## Ag3Au5 (space group #38)
PET-OMAD-S (machine-learned potential) results
volume: 16.8 Å³/atom